First-principles data

Crystal & Symmetry & Theory & Result \\
\hline
PbEuCu2F8 & I422 & r2SCAN meta-GGA & spontaneous magnetization 0.34 T; spin polarization P at the Fermi energy 100 % \\
NaMg₃Al₆Si₆O₃₁B₃H₄ & R3m & HSE06 hybrid DFT & calculated bandgap 6.80 eV \\
YAgKCl₅ & C2/c & r2SCAN+rVV10 & electron DOS effective mass 0.71 m_0; effective conduction band density of states (300 K) 1.5e+19 cm⁻³; gap to the next-higher conduction band 0.27 eV; hole effective mass m_h* 6.5 m_0; hole density-of-states effective mass 4.7 m_0; N_V (300 K) 2.5e+20 cm⁻³ \\
FeAuI4 & I-4 & r2SCAN+U+rVV10 & m_e* in the ab plane 3.9 m_0; electron effective mass along c 24 m_0 \\
ordered Ba₀.₈Ca₀.₂Se & R3̄m & r2SCAN+rVV10 & band gap pressure coefficient -43.6 meV/GPa; calculated hydrostatic deformation potential of the gap (dE_g/dlnV) 1.86 eV; calculated direct-gap volume deformation potential a_V 1.99 eV; bulk modulus −V(∂P/∂V) 42.6 GPa \\
MgV3O(PO4)3 & P21 & r2SCAN+U & shortest P–O bond length 1.49 angstrom; shortest V–O bond length 1.89 angstrom; shortest Mg–O bond length 1.98 angstrom \\
Mg2TiSiN4 & Pmn21 & r2SCAN with spin–orbit coupling & spin-orbit-induced spin splitting in the valence band 0.00 meV; spin splitting Δ_CB 0.00 meV; linear spin-splitting coefficient of the conduction band 0.06 eV Å \\
ordered Sn₀.₇₅Ge₀.₂₅Se & Pm & r2SCAN+rVV10 & modulus of elasticity in shear 19.9 GPa; Young's modulus 48.9 GPa; transverse contraction ratio 0.23; mass density 5.88 g/cm^3; bulk modulus −V(∂P/∂V) 28.3 GPa; Ranganathan–Ostoja-Starzewski anisotropy index 1.6 \\
CaAg6Zn6 & Immm & r2SCAN meta-GGA & interband imaginary permittivity ε″ at 3 eV 5.4; interband imaginary permittivity ε″ at 5 eV 4.5 \\
InRu₄Ti₃ & R3̄m & r2SCAN meta-GGA & Ti 3d contribution to N(E_F) in states per eV per Ti atom 0.55; Ru 4d contribution to N(E_F) in states per eV per Ru atom 0.47; In 5s contribution to N(E_F) in states per eV per In atom 0.088; In 5p contribution to N(E_F) in states per eV per In atom 0.41 \\
Cs2CuNi3F12 & R-3m & r2SCAN+U & density of electronic states at ε_F 0.027 per eV per atom \\
SnMnAc₂S₆ & P2₁/c & r2SCAN meta-GGA & Mn 3d PDOS per atom integrated over occupied states 5.3; occupied Mn 3d band center relative to the valence band maximum -2.84 eV; Ac 6d PDOS per atom integrated over occupied states 1.7; Ac 5f PDOS per atom integrated over occupied states 0.4; occupied Ac 5f band center relative to the valence band maximum -2.69 eV; Sn 5s PDOS per atom integrated over occupied states 1.2 \\
Zn₃CoLa₄ & P4/mmm & r2SCAN meta-GGA & interband imaginary permittivity ε″ at 0.5 eV 78; interband imaginary permittivity ε″ at 0.75 eV 45; interband imaginary permittivity ε″ at 1 eV 29; interband imaginary permittivity ε″ at 1.25 eV 24; interband imaginary permittivity ε″ at 1.5 eV 24; interband imaginary permittivity ε″ at 2 eV 20 \\
FeRb₄TeCl₁₂ & P4/mmm & r2SCAN+U+rVV10 & calculated band gap including spin-orbit coupling 0.00 eV \\
LaAuGa4 & P21/m & r2SCAN meta-GGA & Ga 4s PDOS per atom integrated over occupied states 1.2; centroid of the occupied Ga 4s PDOS (E_F = 0) -6.20 eV; Ga 4p PDOS per atom integrated over occupied states 1.9; centroid of the occupied Ga 4p PDOS (E_F = 0) -3.51 eV \\
CaY2Co4Ga2 & C2/m & r2SCAN meta-GGA & elastic constant C46 6.3 GPa \\